Calculated properties

Q: What does ωB97M-V/C-PCM//B3LYP-D4 give for the aqueous cleavage of the Si-Si bond of Si(OH)-Si at a corner of a ten-atom cage cut from silicon and capped with H, as on a (111) face (a cluster model of silicon) by HF with H3O⁺ (3 further explicit waters, etchant at 1 mol/L, its parts already together, an alternative to the lowest path found, associative path) (remark: this method missed its lab check)?
A: The maximum Gibbs energy rise from the reactants or any minimum to a later transition state at 25 °C is 131.1 kJ mol⁻¹.

Q: What does ωB97M-V/SMD//B3LYP-D4 give for the aqueous cleavage of the Ge-Ge bond of GeH3-GeH3 (a cluster model of germanium) by water (helped by H3PO4) (3 further explicit waters, etchant at 1 mol/L, direct path with no adduct) (remark: this method missed its lab check; ωB97M-V's barriers for Ge and SiGe are far above those from measured etch rates)?
A: The maximum Gibbs energy rise from the reactants or any minimum to a later transition state at 25 °C is 177.1 kJ mol⁻¹, the base-10 logarithm of the per-bond Eyring rate in s⁻¹ at 25 °C and an etchant concentration of 1 mol L⁻¹ is -18.2 and the base-10 logarithm of the second-order rate constant per bond in L/(mol·s) from the Eyring equation at 25 °C and infinite dilution is -18.2.

Task: estimate the LC-ωPBE-D3(BJ)/SMD//B3LYP-D4 result for the breaking of the Ge-Si bond in a cluster model of SiGe, Ge(SiH3)3-SiH3, by HF with H3O⁺ participation in the aqueous phase (3 further explicit waters, etchant at 1 mol/L, its parts already together, direct path with no adduct) (remark: this method missed its lab check; a lower path may exist; ωB97M-V's barriers for Ge and SiGe are far above those from measured etch rates).
Answer: maximum Gibbs energy rise from the reactants or any minimum to a later transition state at 25 °C 205.0 kJ mol⁻¹ and per-bond log10 TST rate (rate in s⁻¹) for 1 M preassociated etchant at T = 25 °C -23.1

Q: What does PBE0-D3(BJ)/SMD//B3LYP-D4 give for the oxidative reaction of the ClO⁻ ion with the Ge–Ge linkage of GeH(OH)2–GeH3 (a molecular model of germanium) in aqueous medium (3 further explicit waters, etchant at 1 mol/L, multistep oxidation) (remark: this method missed its lab check; only the oxidant's O transfer was searched, and its Cl transfer may be much faster; ωB97M-V's barriers for Ge and SiGe are far above those from measured etch rates)?
A: The maximum Gibbs energy rise from the reactants or any minimum to a later transition state at 25 °C is 72.7 kJ mol⁻¹ and the base-10 logarithm of the per-bond Eyring rate in s⁻¹ at 25 °C and an etchant concentration of 1 mol L⁻¹ is 0.1.

Q: What does r2SCAN-D4/SMD//B3LYP-D4 give for the aqueous cleavage of the Si-O bond of Si(OSi(OH)3)F2-OSi(OH)3 (a cluster model of SiO2) by HF2⁻ (3 further explicit waters, etchant at 1 mol/L, associative path) (remark: this method missed its lab check)?
A: The maximum Gibbs energy rise from the reactants or any minimum to a later transition state at 25 °C is 24.8 kJ mol⁻¹ and the base-10 logarithm of the per-bond Eyring rate in s⁻¹ at 25 °C and an etchant concentration of 1 mol L⁻¹ is 8.4.

Q: What does PBE0-D3(BJ)/SMD//B3LYP-D4 give for the cleavage of the Zr-O bond in Zr(OH)3-OSi(OH)3 (a model cluster for Zr silicate) by aqueous H3PO4 (3 further explicit waters, etchant at 1 mol/L, a path on which the metal first binds the new group) (remark: this method missed its lab check; the metal has fewer neighbors than in many solids, so may react far more easily than its film; the metal may hold too few waters; ωB97M-V's barriers on metals are below measured ones; forms with a further bridge, which can be much lower, were left out)?
A: The maximum Gibbs energy rise from the reactants or any minimum to a later transition state at 25 °C is 55.0 kJ mol⁻¹ and the base-10 logarithm of the per-bond Eyring rate in s⁻¹ at 25 °C and an etchant concentration of 1 mol L⁻¹ is 3.2.

Q: What does LC-ωPBE-D3(BJ)/SMD//B3LYP-D4 give for the breaking of the Ge-Si bond in a cluster model of SiGe, GeH2(SiH3)-SiH3, by HF with H3O⁺ participation in the aqueous phase (3 further explicit waters, etchant at 1 mol/L, its parts already together, dissociative path) (remark: this method missed its lab check; ωB97M-V's barriers for Ge and SiGe are far above those from measured etch rates)?
A: The maximum Gibbs energy rise from the reactants or any minimum to a later transition state at 25 °C is 190.8 kJ mol⁻¹ and the per-bond log10 TST rate (rate in s⁻¹) for 1 M preassociated etchant at T = 25 °C is -20.6.

Task: estimate the LC-ωPBE-D3(BJ)/SMD//B3LYP-D4 result for Si-Si scission of Si(OH)3-SiH2PH2 by HF2⁻, aqueous phase, P:Si cluster model (3 further explicit waters, etchant at 1 mol/L, associative path) (remark: this method missed its lab check).
Answer: maximum Gibbs energy rise from the reactants or any minimum to a later transition state at 25 °C 77.4 kJ mol⁻¹ and base-10 logarithm of the per-bond Eyring rate in s⁻¹ at 25 °C and an etchant concentration of 1 mol L⁻¹ -0.8

Task: estimate the ωB97M-V/SMD//B3LYP-D4 result for the cleavage of the Si–Si bond in the Si cluster model Si(SiH3)(OH)2-SiH3 by aqueous OH⁻ (2 further explicit waters, etchant at 1 mol/L, associative path) (remark: this method missed its lab check).
Answer: maximum Gibbs energy rise from the reactants or any minimum to a later transition state at 25 °C 44.1 kJ mol⁻¹, base-10 logarithm of the per-bond Eyring rate in s⁻¹ at 25 °C and an etchant concentration of 1 mol L⁻¹ 5.1 and base-10 logarithm of the second-order rate constant per bond in L/(mol·s) from the Eyring equation at 25 °C and infinite dilution 9.3

Task: estimate the LC-ωPBE-D3(BJ)/SMD//B3LYP-D4 result for the aqueous cleavage of the Al-P bond of Al(OH)2(H2O)-PH2 (a cluster model of AlP) by HCl (3 further explicit waters, etchant at 1 mol/L, its parts already together, a path on which the metal first binds the new group) (remark: this method missed its lab check; the metal has fewer neighbors than in many solids, so may react far more easily than its film; the metal may hold too few waters; ωB97M-V's barriers on metals are below measured ones).
Answer: maximum Gibbs energy rise from the reactants or any minimum to a later transition state at 25 °C 38.6 kJ mol⁻¹ and per-bond log10 TST rate (rate in s⁻¹) for 1 M preassociated etchant at T = 25 °C 6.0

Q: What does LC-ωPBE-D3(BJ)/SMD//B3LYP-D4 give for the aqueous cleavage of the In-O bond of [In(OH)3-OSi(OH)3]⁻ (a cluster model of a silicate of In) by HCl (3 further explicit waters, etchant at 1 mol/L, its parts already together, a path on which the metal first binds the new group) (remark: this method missed its lab check; the metal has fewer neighbors than in many solids, so may react far more easily than its film; the metal may hold too few waters; ωB97M-V's barriers on metals are below measured ones; forms with a further bridge, which can be much lower, were left out)?
A: The maximum Gibbs energy rise from the reactants or any minimum to a later transition state at 25 °C is 21.8 kJ mol⁻¹ and the per-bond log10 TST rate (rate in s⁻¹) for 1 M preassociated etchant at T = 25 °C is 9.0.

Task: estimate the ωB97M-V/C-PCM//B3LYP-D4 result for H3PO4-induced rupture of the Si-O linkage in the Si(C6H5)(OH)2-OSiH3 cluster (a model of a low-k film or a silane monolayer) in aqueous solution (3 further explicit waters, etchant at 1 mol/L, associative path) (remark: this method missed its lab check).
Answer: maximum Gibbs energy rise from the reactants or any minimum to a later transition state at 25 °C 71.5 kJ mol⁻¹ and base-10 logarithm of the per-bond Eyring rate in s⁻¹ at 25 °C and an etchant concentration of 1 mol L⁻¹ 0.3

Task: estimate the LC-ωPBE-D3(BJ)/SMD//B3LYP-D4 result for the aqueous cleavage of the Si-O bond of Si(OH)2F-OSi(OH)3 (a cluster model of SiO2) by H3PO4 with H3O⁺ (3 further explicit waters, etchant at 1 mol/L, its parts already together, associative path) (remark: this method missed its lab check).
Answer: maximum Gibbs energy rise from the reactants or any minimum to a later transition state at 25 °C 60.1 kJ mol⁻¹ and per-bond log10 TST rate (rate in s⁻¹) for 1 M preassociated etchant at T = 25 °C 2.3

Q: What does r2SCAN-D4/SMD//B3LYP-D4 give for the aqueous cleavage of the Si-Si bond of SiF3-SiH3 (a cluster model of silicon) by OH⁻ with N(CH3)4⁺ (3 further explicit waters, etchant at 1 mol/L, its parts already together, associative path) (remark: this method missed its lab check)?
A: The maximum Gibbs energy rise from the reactants or any minimum to a later transition state at 25 °C is 72.2 kJ mol⁻¹ and the per-bond log10 TST rate (rate in s⁻¹) for 1 M preassociated etchant at T = 25 °C is 0.2.

Q: What does DLPNO-CCSD(T)/CBS//B3LYP-D4 plus ωB97M-V/SMD solvation give for the aqueous cleavage of the Si-O bond of SiF3-OSiH3 (a cluster model of SiO2) by HF2⁻ (3 further explicit waters, etchant at 1 mol/L, associative path) (remark: this method missed its lab check)?
A: The maximum Gibbs energy rise from the reactants or any minimum to a later transition state at 25 °C is 24.0 kJ mol⁻¹ and the base-10 logarithm of the per-bond Eyring rate in s⁻¹ at 25 °C and an etchant concentration of 1 mol L⁻¹ is 8.6.

Q: What does ωB97M-V/SMD//B3LYP-D4 give for Si-Si oxidation in the Si(SiH3)F2-SiH3 silicon cluster model by H2O2(aq) (1 further explicit water, etchant at 1 mol/L, an alternative to the lowest path found, one-step oxidation) (remark: this method missed its lab check)?
A: The maximum Gibbs energy rise from the reactants or any minimum to a later transition state at 25 °C is 111.9 kJ mol⁻¹.